{"formula": "Si5GeN8", "sg": "No. 82", "xc": "PBE", "remark": "doubtful: it includes the strain energy of another functional's geometry", "energy of mixing from Ge3N4 and Si3N4 in the I-43d structure [meV/atom]": 4.530}
{"formula": "Si3Ge3N8", "sg": "C2", "xc": "PBEsol", "remark": "doubtful: it includes the strain energy of another functional's geometry", "energy of mixing from Ge3N4 and Si3N4 in the I-43d structure [meV/atom]": 0.945}